DFT results

The (Te_Si + Au_Si) complex in c-silicon (in its lowest form at each charge) was studied in HSE, where its lowest diagonal component of the elastic dipole tensor in its principal axes, for charge state -1 and a Fermi level at the valence band edge (positive if it swells the crystal) equals 8.5 eV, its middle eigenvalue of the elastic dipole tensor, charge state -1, EF at the valence band maximum (positive for lattice expansion) equals 10.3 eV and its maximum principal elastic dipole, charge -1, EF − E_VBM = 0 (positive for expansion) equals 10.3 eV.
Vacancy-mediated migration of Ag in Al3 Ni2 (No. 164) (on Ni's site, paired with a vacancy of Ni) was studied in r²SCAN (remark: not checked against measurements; the whole cell distorts, so it may depend on the cell's size; an upper bound; activation energies built on it missed their lab check), where its migration barrier Em (∥ [001]) equals 2.87 eV, its upper bound on the migration barrier for three-dimensional diffusion equals 2.99 eV and its peak energy of the highest impurity–vacancy exchange step, measured from the most strongly bound impurity–vacancy pair equals 2.25 eV.
Within HSE, O_i in a-In-Ga-Zn-O (In:Ga:Zn = 1:4:1) (at a site where it rests at charge 0 as a peroxide ion, with O bonded to Ga at 2.06 Å, In at 2.26 Å, Zn at 2.29 Å, and O bonded to Ga at 1.97 Å, In at 2.17 Å) (remark: a learned potential made the glass; not checked against measurements, and a related check on crystals missed; a single hole may be bound too weakly; one site in one model) is found to have a (-2/-1) charge transition level above the VBM of 1.24 eV.
Within rev-vdW-DF2, F diffusion toward the bulk at the Cu(100) surface (the most weakly bound atom of an adsorbed layer of 10.2 F atoms/nm² (6 per cell), with the others left on the surface, from its most stable site on the surface to that 2.15 to 4.3 Å deep) (remark: not checked against measurements; a lower route may have been missed; the saddle leads to a state with another adatom moved) is found to have an overall barrier height excluding zero-point energy of 2.57 eV.
tetragonal (P4mm) KNbO₃(001) sandwiched between SrO-terminated SrNbO₃(001) electrodes under short-circuit conditions (17 cation planes thick, ending in NbO2, cubic perovskite SrNbO3 strained to fit the film, started as one domain, polarity named as it started, planes counted from the interface that the polarization points away from) was studied in r²SCAN+rVV10 (remark: not checked against measurements; the film split into two opposed domains, so its polarization and field are only means), where its layer-averaged cation Bader charge (cation layer 13) equals 2.80 e, its layer-averaged cation Bader charge (cation layer 14) equals 0.83 e, its layer-averaged cation Bader charge (cation layer 15) equals 2.78 e, its layer-averaged cation Bader charge (cation layer 16) equals 0.83 e and its layer-averaged cation Bader charge (cation layer 17) equals 2.72 e.
the gas-phase formation of Ti(C₂H₅)₃F and Zn(C₂H₅)F from Ti(C₂H₅)₂F₂ and Zn(C₂H₅)₂ via ligand exchange was studied in r²SCAN-D4//ωB97X-D3(BJ) (remark: not checked against measurements), where its ΔHr(T = 298 K) equals 109.0 kJ/mol.
P_Ta in ferroelectric lithium tantalate (No. 161) (with the pure elements as reservoirs) was studied in r²SCAN with HSE06 band edges (remark: not checked against measurements), where its defect formation energy E^f for a mid-gap Fermi level equals 4.96 eV and its lowest-formation-energy charge state at midgap equals 0.00 e.
A Hf atom (in C4H12HfN2; bonded to 2 N, and to 4 O of the surface) of the adsorbed product of the step O-H* + O-Hf(NMe2)3* → (O)2Hf(NMe2)2* + HNMe2 (earlier: Hf(NMe2)4 binds at O-H and loses NMe2 as HNMe2) on non-crystalline HfO₂ carrying 6.7 OH per nm² of surface (coverage 0.84 per nm²) was studied in r²SCAN ΔSCF on r²SCAN+rVV10 geometries (remark: its lab check passed, but had no case like this; one small patch, and a learned potential made the glass; its calibration, in a metal, may not carry over; the product may have lower forms; less sure for a transition metal in a compound), where its Hf 4f7/2 binding energy (referenced to the vacuum level of the adsorbate-free surface, calibrated to one measured line) equals 20.24 eV.
Within r²SCAN with a full core hole, an O atom (neighbours In at 2.17 Å (which has 6 O), In at 2.19 Å (6 O), In at 2.35 Å (6 O), In at 2.40 Å (5 O); 3.86 Å from the defect) at an O vacancy (charge 0; the missing O was bonded to 4 In; nearest metals In at 1.8 Å, In at 2.0 Å, In at 2.4 Å, In at 2.7 Å and In at 3.6 Å) in a-InGaZnO (In:Ga:Zn = 4:1:1) (1 eV broadening, energy scale calibrated to ZnO's measured peak) (remark: not checked against measurements; a learned potential made the glass; it may ionize in a larger cell) is found to have a cross section at the 1st of 2 maxima in the O K-edge NEXAFS spectrum of 1.06 Mb and an O K-edge absorption cross section at the 2nd of 2 peaks of 0.97 Mb.
Within r²SCAN, Cr_Au in AuAl₂ (purple plague) (No. 225) (rich limits set by the pure elements or spontaneous vacancies, ignoring other compounds) (remark: not checked against measurements) is found to have a heat of solution of bulk chromium at the Au-rich limit of 2.83 eV and a heat of solution of bulk chromium at the Al-rich limit of 1.37 eV.
Within r²SCAN+rVV10, the reaction Si-O + CH3OH → Si-OCH3 + H-O of one molecule with one Si-O bond in La₂Si₂O₇ with an amorphous structure (at one 1.66 Å bond picked as typical, with the attacked Si bonded to 4 O, and the leaving O to 2 Si at an angle of 118° to the bond, at the transition state) (remark: a learned potential made the glass; other bonds change too) is found to have a partial charge of the attacked silicon from Bader analysis of 3.21 e, a QTAIM charge of the leaving O atom of -1.56 e, a Bader charge on the O atom of the molecule of -1.28 e and a Bader charge on the transferred H atom of 0.65 e.
HfO₂:Gd (Pca2₁, 12.5% cation-site substitution, 3.12% of O sites vacant for charge balance) ((111) film at +2% biaxial strain, one quasi-random Hf28Gd4O62 cell, uniform polarization reversal with oxygen crossing the cation planes, through Pbcm) was studied in r²SCAN+rVV10 (remark: this method missed its lab check; real films switch at far lower fields), where its Ec (intrinsic, max. path slope, forward) equals 22.4 MV/cm and its intrinsic coercive field for backward switching, from the steepest slope of the energy path equals 31.4 MV/cm.
A Ti atom (in C11H18OTi; bonded to O and 5 C, and to 2 O of the surface) of the adsorbed product of the step O-H* + O-Ti(C5Me5)(OMe)2* → (O)2Ti(C5Me5)(OMe)* + MeOH (earlier: Ti(C5Me5)(OMe)3 binds at O-H and loses OMe as MeOH) on anatase TiO₂(001) hydroxylated to 4.7 terminal OH groups/nm² (coverage 0.78 per nm²) was studied in r²SCAN on r²SCAN+rVV10 geometries (remark: the real surface's full reconstruction is left out; the product may have lower forms), where its Bader atomic charge q(Ti) in the electronic ground state equals 2.08 e, its Bader atomic charge q(Ti) in the core-hole final state, hole charge counted equals 1.82 e and its adsorbate's uptake of Bader electrons in response to core ionisation (overstates the charge transfer) equals 0.41.
Within HISS, the •Si≡Si_2O defect in the near-interface region of HfO₂/SiO₂ on (001)-oriented Si (structural model 2) (0.5 Å into the Si from interface 1, the upper (001) face of Si against SiO2, total charge 0, reaction: Si• + HCl → Si-Cl + H) (remark: one path at one site in one model; not checked against measurements) is found to have a forward activation energy of 0.69 eV, a reverse barrier of 0.65 eV and an EFS − EIS of 0.04 eV.
A Ga atom (bonded to 4 O; to 5 O without the defect; 3.16 Å from the defect) at an O vacancy with one H 2.9 Å away (charge -1; as H on metal; the missing O was bonded to 2 In and 2 Ga; the metals nearest to the vacant site are Zn at 0.9 Å, In at 2.2 Å, In at 2.4 Å, Ga at 2.6 Å and Zn at 3.4 Å) in a-InGaZnO (In:Ga:Zn = 2:3:1) was studied in r²SCAN (remark: such values missed their lab check; a learned potential made the glass; metals trap two of the electrons, and in HSE06 such forms are almost never as stable as charge +1; the sign means little, as η is near 1), where its ⁷¹Ga quadrupolar coupling constant C_Q equals -10.6 MHz and its quadrupolar asymmetry parameter ηQ equals 0.98.
Ge on Al's site in α-Al2O3 (R-3c) (net spin 0 μB at charge +1 and 1 μB at charge 0) was studied in HISS (remark: one charge is never the lowest (negative U); such barriers missed their lab check, and real ones can be far lower), where its activation barrier for capture of an electron at charge +1, Marcus model equals 0.02 eV and its Marcus barrier for valence-band hole capture by the 0 charge state equals 2.28 eV.
Ag_Si in 3C-silicon carbide (No. 216) (3C polytype, charge -2, spin 1/2, about C3v symmetry, nucleus: Si with 4 C at 1.84 to 1.91 Å, 1.84 Å from the atom with the most spin, mean of 3 alike) was studied in HSE (remark: the isotropic part lacks core polarization), where its weakest principal silicon-29 hyperfine coupling equals 22.3 MHz, its ²⁹Si A-tensor principal component of second-largest magnitude equals 22.5 MHz and its ²⁹Si principal hyperfine coupling constant of largest magnitude equals 23.2 MHz.
Within r²SCAN on HSE06 geometries, the (In_Sn + F_O) complex in cassiterite (tin dioxide) (charge +1, spin 1/2, about Cs symmetry, nucleus: Sn with 5 O at 2.00 to 2.06 Å and 1 F at 2.17 Å, 3.91 Å from the atom with the most spin) (remark: the isotropic part lacks core polarization) is found to have a ¹¹⁹Sn isotropic hyperfine parameter of 18.0 MHz and a ¹¹⁹Sn dipolar hyperfine coupling T (A∥ = a_iso + 2T) of -0.25 MHz.
Within GGA-PBEsol, Ca_In in bixbyite indium oxide (No. 206) (C2-symmetric In site, charge +1) is found to have a smallest eigenvalue of the on-site force-constant matrix of Ca of 9.9 eV/Å², an intermediate principal value of the onsite force-constant tensor Φii of the calcium atom of 13.4 eV/Å² and an on-site IFC of Ca (stiffest axis) of 16.0 eV/Å².
The reaction AsH2C(CH3)3(g) → AsHC(CH3)3* + H* (dissociative adsorption; AsHC(CH3)3 goes to the In atom and H to the Sb atom) at two bonded surface atoms (bare In and bare Sb) on clean InSb (110) facet (1.80 nm² cell) was studied in r²SCAN+rVV10, where its q_Bader of the reacting Sb atom at the TS equals -0.36 e, its q_Bader of the reacting In atom at the TS equals 0.53 e, its q_Bader of the reacting As atom at the TS equals 0.29 e and its q_Bader of the reacting H atom at the TS equals -0.11 e.
Within transition-state theory with Eckart tunneling on ωB97M-V//ωB97X-D3(BJ), the gas-phase protolysis Ni(CH2CHCH2)Cp + HBr → Ni(CH2CHCH2)Br + CpH (remark: this method missed its lab check on rates) is found to have a high-pressure-limit log₁₀(reaction efficiency per collision) at 100 °C of -11.8, a high-pressure-limit log₁₀(reaction efficiency per collision) at 200 °C of -10.3, a high-pressure-limit log₁₀(reaction efficiency per collision) at 300 °C of -9.2 and a high-pressure-limit log₁₀(reaction efficiency per collision) at 400 °C of -8.4.
Sc on Hf's site next to Si on Hf's site in HfZrO4 (Pc) (polar orthorhombic phase, Hf and Zr in alternate (001) planes, charge -1, C1 symmetry, atom: the defect's Si, with 4 O as neighbours) was studied in r²SCAN (remark: the structure may be metastable in r2SCAN), where its Einstein wavenumber ν̃_E in the stiffest direction with the remaining atoms held fixed equals 629 cm-1, its single-atom vibrational frequency along the axis of intermediate stiffness with all other atoms frozen equals 595 cm-1 and its lowest principal Einstein frequency of the atom with the rest of the lattice held fixed equals 503 cm-1.
Within r²SCAN on r²SCAN+rVV10 geometries, Sr replacing a host Hf atom at the head-to-tail 90° domain wall lying in the (011) plane of orthorhombic HfO₂ (Pca2_1, No. 29) (a twin that exchanges b and c, by the operation (a,c,b), charge -2, defect at (0, 0, 0) of the non-polar parent's cell, one defect per 74 Å² of wall) (remark: not checked against measurements; the periodic cell distorts the wall's potential step; uncorrected for its images' field, which can attract the wall) is found to have an absolute domain-to-domain energy difference of the defect of 0.000 eV.
Within ωB97M-V/SMD//B3LYP-D4, the aqueous cleavage of the Si-O bond of Si(OH)-O at a corner of the cube Si8O12, whose other corners bear H (a cluster model of SiO2) by HF with H3O⁺ (3 further explicit waters, etchant at 1 mol/L, its parts already together, an alternative to the lowest path found, associative path) (remark: this method missed its lab check) is found to have a maximum Gibbs energy rise from the reactants or any minimum to a later transition state at 25 °C of 73.0 kJ/mol.
Within RPBE//rev-vdW-DF2, the reaction CH3CH(CH3)NH2* → CH3CH(CH3)NH* + H* on Al/Cu-terminated η2-CuAl(001) (axes b < c < a) (remark: not checked against measurements) is found to have a reaction energy E_rxn, non-interacting separate adsorbates of -0.14 eV.
Within HSE06 on r²SCAN+rVV10 geometries, HfO₂:Ca (Pca2₁, 6.25% cation-site substitution, 3.12% of O sites vacant for charge balance) ((111) film at -2% biaxial strain, one quasi-random Hf30Ca2O62 cell, uniform polarization reversal with oxygen crossing the cation planes, through Pbcm) (remark: not checked against measurements) is found to have a polarization reversal barrier of 160.7 meV per formula unit.
Within ωB97M-V//ωB97X-D3(BJ), the gas-phase protolysis SnH3Cl + H2 → SnH4 + HCl is found to have a ΔHr(T = 298 K) of 70.5 kJ/mol, a Gibbs free energy change for the reaction at 100 °C and 1 bar of 67.2 kJ/mol, a Gibbs free energy change for the reaction at 200 °C and 1 bar of 66.7 kJ/mol, a Gibbs free energy change for the reaction at 300 °C and 1 bar of 66.4 kJ/mol and a Gibbs free energy change for the reaction at 400 °C and 1 bar of 66.2 kJ/mol.
Within HISS, N on O's site near the interface of amorphous Al2O3 on ZnO(11-20) (2.3 Å into the ZnO from interface 1) (remark: one site in one model; a metastable level in HSE06; the same calculation in HSE06 missed its lab check) is found to have an E(+2/+1) − EV, with EV of ZnO of 2.31 eV and an E(+1/0) − EV, with EV of ZnO of 1.40 eV.
Hg_Ge in rutile germanium dioxide (charge -1, spin 1/2, about D2h symmetry, nucleus: Ge with 6 O at 1.86 to 1.91 Å, 5.77 Å from the atom with the most spin, mean of 2 alike) was studied in HSE, where its ∫(ρ↑ − ρ↓) dV over the atom's Voronoi cell equals 0.000 electrons.
Within r²SCAN+rVV10, an Al atom (bonded to 2 C and Cl, and to O of the surface) of intact adsorbed AlMe2Cl on bare, unpassivated (1̄11) surface of the monoclinic polymorph of ZrO₂ (coverage 0.75 per nm²) is found to have a shortest Al–C bond length of 1.94 Å, a max. Al-C bond distance of 2.01 Å, an Al–Cl bond length of 2.30 Å, a d(Al–O_surf) of 1.76 Å and a z − z(top heavy atom of the adsorbate-free surface) of 1.6 Å.
the aqueous cleavage of the Si-O bond of Si(OH)3-OAs(OH)2 (a cluster model of arsenic-doped oxide) by HF with H3PO4 (3 further explicit waters, etchant at 1 mol/L, its parts already together, associative path) was studied in r²SCAN-D4/SMD//B3LYP-D4 (remark: this method missed its lab check), where its ΔG of the reactant complex vs. separated reactants (25 °C) equals 1.7 kJ/mol, its Gibbs free energy of the first transition state (Si-F bond formation and H transfer) relative to the separated reactants at 25 °C equals 39.6 kJ/mol, its relative Gibbs energy of intermediate 1 (adduct, 25 °C, separated reactants = 0) equals 9.2 kJ/mol, its free energy of the hydrogen-transfer transition state TS2 with respect to the isolated reactants at 25 °C equals 12.5 kJ/mol, its relative Gibbs energy of the adduct INT2 (25 °C, separated reactants as zero) equals 19.1 kJ/mol and its ΔG‡ for Si-O bond cleavage via TS3 measured from the separated reactants at 25 °C equals 28.0 kJ/mol.
the aqueous Si(SiH₃)₃-H + HF₂⁻ reaction (Si-H cleavage, Si cluster model) (no further explicit waters, etchant at 1 mol/L, associative path) was studied in ωB97M-V/SMD//B3LYP-D4 (remark: this method missed its lab check; with so few waters the separated reactants lie too high, so the etchant seems too reactive), where its ΔG of the reactant complex vs. separated reactants (25 °C) equals 23.6 kJ/mol, its free energy of the Si–F bond-forming transition state TS1 relative to the isolated reactants at 25 °C equals 71.3 kJ/mol, its G(adduct intermediate) − G(separated reactants) at 25 °C equals 53.2 kJ/mol, its Gibbs free energy of TS2 (Si–H bond cleavage with H transfer) relative to the separated reactants at 25 °C equals 74.6 kJ/mol and its G_rel of the product complex (25 °C, reference: infinitely separated reactants) equals -48.8 kJ/mol.